{"compound": "SnSi5", "space_group": "No. 119", "method": "rMGGAC", "electron effective mass [m0]": 0.28}
{"compound": "Au2Pt4CdMg5", "space_group": "No. 139", "system": "under 5 GPa pressure", "method": "DFT-r2SCAN", "calculated bandgap energy [eV]": 0.0}
{"compound": "Ru4GeSi", "space_group": "No. 123", "method": "r2SCAN+SOC", "average DOS within approximately ±0.2 eV of the Fermi level [states/eV per atom]": 1.195}
{"compound": "Co8MoCr", "space_group": "No. 83", "method": "PET-OMat-S (machine-learned potential)", "volume [Å³/atom]": 11}
{"compound": "aluminum antimonide", "space_group": "No. 194", "system": "-1% biaxial strain parallel to (0001)", "method": "DFT-HSE06", "remark": "doubtful", "strain energy per atom [meV/atom]": 1.936}
{"compound": "AlBN2", "space_group": "No. 31", "system": "under 8 GPa pressure", "method": "PET-OMat-S (machine-learned potential)", "volume [Å³/atom]": 8}
{"compound": "LaSbS2F2", "space_group": "No. 31", "system": "(001) biaxial strain, ε_∥ = +2.25%, ε_⊥ = 0", "method": "DFT-PBEsol", "minimum optical phonon frequency ω_min at the Γ point (imaginary modes negative) [cm^-1]": -60.68, "relative permittivity ε_r (electronic contribution, averaged over directions)": 6.709, "directionally averaged long-wavelength refractive index": 2.590}
{"compound": "Sc2GeO5", "space_group": "No. 36", "method": "TM", "remark": "doubtful: it includes the strain energy of another functional's geometry", "ΔE_f [eV/atom]": -2.9}
{"compound": "AgNCO", "space_group": "P21/m", "method": "r2SCAN+D3(BJ)", "calculated bandgap energy [eV]": 3.4}
{"compound": "AlGa2P3", "space_group": "No. 156", "method": "DFT-HSE06", "mass per unit volume [g cm⁻³]": 3.509, "mean nearest-neighbor separation [Å]": 2.366, "a-axis length [Å]": 3.858, "lattice parameter c [Å]": 19.05, "mean distance d_avg of the 4 nearest atoms from the P site [Å]": 2.369}
{"compound": "Ga3Co2Nb3", "space_group": "No. 189", "method": "DFT-HSE06", "magnetic moment [μB per atom]": 0.3}
{"compound": "Pt2CuAl", "space_group": "P4mm", "method": "EAM (force field)", "remark": "doubtful: the cell is unstable against strain in DFT", "c11 [GPa]": 96.52, "c12 [GPa]": 154.1, "c13 [GPa]": 139.9, "c33 [GPa]": 250.7, "c44 [GPa]": 54.65}
{"compound": "Sr4HfPbO8", "space_group": "P2/m", "system": "+6.75% shear strain between [001] and [010]", "method": "DFT-PBEsol", "minimum optical phonon frequency ω_min at the Γ point (imaginary modes negative) [cm^-1]": 29.91, "relative permittivity ε_r (electronic contribution, averaged over directions)": 4.372, "directionally averaged long-wavelength refractive index": 2.091}
{"compound": "Cu2MnSb", "space_group": "No. 225", "method": "LDA (VWN)", "average DOS within approximately ±0.2 eV of the Fermi level [states/eV per atom]": 0.504, "average v_F [10⁵ m/s]": 4.287, "near-E_F spin polarization [%]": -38.29, "maximum local spin moment [μB]": 3.559}
{"compound": "TiAg4Se4", "space_group": "No. 121", "method": "PBE0+SOC", "calculated minimum direct energy gap [eV]": 3.026}
{"compound": "K3FrF4", "space_group": "No. 65", "method": "DFT-HSE06", "minimum optical phonon frequency ω_min at the Γ point (imaginary modes negative) [cm^-1]": 53.46}
{"compound": "vanadyl arsenate", "space_group": "No. 129", "method": "vdW-DF2", "ΔE_f [eV/atom]": -1.7}
{"compound": "WTi2", "space_group": "No. 139", "method": "WC", "average DOS within approximately ±0.2 eV of the Fermi level [states/eV per atom]": 1.708, "average v_F [10⁵ m/s]": 2.641}
{"compound": "WTi", "space_group": "No. 227", "system": "cell parameters taken from VW", "method": "PET-OMAD-S (machine-learned potential)", "remark": "without LO-TO splitting", "highest optical phonon frequency at Γ [cm^-1]": 306}
{"compound": "PbSnGe4", "space_group": "No. 44", "system": "[010], [100] shear strain component = +2.25%", "method": "vdW-DF-cx", "average DOS within approximately ±0.2 eV of the Fermi level [states/eV per atom]": 0.159, "strain energy per atom [meV/atom]": 0.875, "shear stress σ_s [GPa]": 0.368}
{"compound": "Cs2LiAlCl6", "space_group": "Fm-3m", "method": "vdW-DF-cx", "remark": "without LO-TO splitting", "highest optical phonon frequency at Γ [cm^-1]": 350}
{"compound": "AlTaCd2B8", "space_group": "No. 191", "system": "cell parameters taken from Mg2TaAlB8", "method": "AM05", "average DOS within approximately ±0.4 eV of the Fermi level [states/eV per atom]": 0.163}
{"compound": "AlScSi", "space_group": "No. 63", "method": "DFT-r2SCAN", "average DOS within approximately ±0.2 eV of the Fermi level [states/eV per atom]": 0.291, "unscreened plasma energy averaged over polarisation directions [eV]": 4.189, "(ρλ)_avg over directions [10⁻¹⁶ Ω m²]": 18.33}
{"compound": "Zr3GeO8", "space_group": "No. 215", "method": "rigid-ion Morse (force field)", "B_0 [GPa]": 256}